Computed values

prereaction complex for gas-phase formation of MoO(OSiF(OSiH3)2)F3 and HF from MoOF4 and SiF(OH)(OSiH3)2, singlet; second reactant: a molecular model of a silanol beside a fluoride; surface modeled: silica / PW6B95-D3(BJ)//ωB97X-D3(BJ) (remark: not checked against measurements) / enthalpy relative to the separated reactants at 298 K -72.5 kJ/mol
intermediate formed when IrF6 undergoes gas-phase ligand exchange with SiH(CH3)3 to yield IrHF5 and SiF(CH3)3, quartet, whose only reacting bonds are the old Ir-F and the new Si-F / PBE0-D3(BJ)//ωB97X-D3(BJ) (remark: not checked against measurements; strong spin-orbit coupling is left out) / enthalpy relative to the separated reactants at 298 K -73.3 kJ/mol
the reactant complex of the gas-phase ligand exchange WO2Cl2 + Al(CH3)3 → WO2(CH3)Cl + Al(CH3)2Cl, singlet / PBE0-D3(BJ)//ωB97X-D3(BJ) (remark: not checked against measurements) / enthalpy relative to the separated reactants at 298 K -63.7 kJ/mol
product complex of the gas-phase reaction Ru(cyclo[CHCHCHCHN])(EtCp) + SiH(NH2)3 → RuH(EtCp) + Si(NH2)3(cyclo[NCHCHCHCH]), singlet; second reactant: a molecular model of a hydride on nitride; surface modeled: silicon nitride / PBE0-D3(BJ)//ωB97X-D3(BJ) (remark: not checked against measurements) / enthalpy relative to the separated reactants at 298 K 13.9 kJ/mol